Calculations on the (11-20) surface of Hg3ZnTe4 in R3m (4.5 Å film) with HSE (remark: doubtful: it includes the strain energy of another functional's geometry) yield a specific surface energy of 0.10 J/m².
With PET-OMat-S (machine-learned potential), we obtain for a (0001)-oriented Y<sub>2</sub>Pd<sub>6</sub>B surface in R-3m (9.3 Å film) (remark: doubtful) a specific surface energy of 1.03 J/m².